Q: What does PBEsol ΔSCF on r²SCAN+rVV10 geometries give for a surface Al atom (bonded to 4 O; 3.1 Å below the adsorbate-free surface's top heavy atom) beside reacted Mo(NMe2)4 (turned into C8H25MoN4 (with H from the slab, on O)) on a-Al₂O₃ (7.2 OH/nm²) (0.90 nm⁻² coverage) (remark: its lab check passed, but had no case like this; one small patch, and a learned potential made the glass; the surface is metastable, as it has a lower form; other products may be lower)?
A: The XPS chemical shift of Al 2p3/2 from the substrate component is 0.27 eV.